Compound; Space group; Case; Method; Theoretical band-gap energy [eV]
In3Pb; Pm-3m; -; DFT (PBEsol); 0.00
Ag3Pt; P6_3/mmc; -; TASK; 0.00
Mg2BeS3; Cc; +3% shear strain between [010] and [001]; PBEsol0; 4.92
Al3MgBa; I-4m2; -; WC; 0.00